Compound; Space group; Theory; Enthalpy of formation [eV/atom]
Cs2NaIrF6; R-3m; r2SCAN+rVV10; -2.58
rhombohedral CsSiCl₃; R3m, #160; r²SCAN; -1.46
rhombohedral IrOs₄; R3m, #160; r²SCAN; 0.02
orthorhombic MnCuTeI; I2₁2₁2₁, #24; HSE06; -0.53
rhombohedral GaFe₃Li₄O₈; R3̄m, #166; r2SCAN+U; -2.00
rhombohedral Zn₁₁Pd₆Ca₂; R3̄m, #166; r²SCAN; -0.46
Mn4NiIr3; P4/mmm; r²SCAN; -0.41
trigonal Hf₂SiS₆; P3̄1m, #162; r2SCAN+D4; -1.33